Simulation summary

| Formula | Space group | Functional | Result |
|---|---|---|---|
| K2ZrF6 (dipotassium hexafluorozirconate) | Cmcm, #63 | DFT-r2SCAN | energy spacing of the two uppermost valence bands 0.00 eV |
| MnKS2 | C2/c, #15 | DFT-r2SCAN | ΔEf -1.1 eV per atom |